Calculated properties

compound; theory; remark; result
cubic BaZrO3(100)/tetragonal PbF4(001) junction; r2SCAN+rVV10; -; "work of separation 1.01 J/m²; shortest distance across 2.11 Å; interface dipole -2.94 eV"
cubic LaCd(100)/hexagonal C(0001) junction; r2SCAN+rVV10; -; "work of separation 1.44 J/m²; shortest distance across 2.67 Å; contact potential -1.54 eV"
tetragonal Cu2HgGeS4(001)/orthorhombic Sb2Se3(100) junction; r2SCAN+rVV10; -; "work of separation 0.319 J/m²; shortest distance across 2.47 Å; interface dipole 0.429 eV"
orthorhombic CrB(010)/rhombohedral Sb(0001) junction, fit 2; r2SCAN+rVV10; -; "work of separation 1.84 J/m²; shortest distance across 2.46 Å; contact potential -0.0789 eV"
orthorhombic Ba2ZnBi2(010)/tetragonal CuGaSe2(101) junction; r2SCAN+rVV10; -; "work of separation 0.672 J/m²; shortest distance across 2.86 Å; interface dipole -1.89 eV"
cubic Fe3Al(111)/InSe(0001) (P63/mmc) junction; r2SCAN+rVV10; this method failed a lab check: work of separation; work of separation 1.75 J/m²
TiO2(101) (I41/amd)/cubic BN(110) junction; r2SCAN+rVV10; -; "work of separation 1.39 J/m²; shortest distance across 1.51 Å; interface dipole -1.37 eV"
Mo(110)/LiF(001) interface; r2SCAN+rVV10; this method failed a lab check: a work of adhesion's change between two substrates; "work of separation 0.360 J/m²; work of adhesion (at most twice the metal's surface energy) 0.361 J/m²; contact angle 153 degrees"